1. CaYSbSe4 (P2/m): r²SCAN+rVV10 shear modulus 29 GPa, Young modulus 72 GPa